Simulation summary

Calculations on Al2HfVN4 (R3m) with PBEsol yield a volume of 9 Å³ per atom.